Calculated properties

| compound | symmetry | theory | density of states within about 0.4 eV of the Fermi level [states/eV per atom] |
|---|---|---|---|
| cubic ScNi$_4$Cu intermetallic | F$\bar{4}$3m | HSE03 | 0.594 |